Computed values

PET-MAD-S 1.6 (machine-learned potential) run on InGa5As3Sb3 (P3m1), +2.4% biaxial strain in the (0001) plane finished: average volume per atom = 28 Å³/atom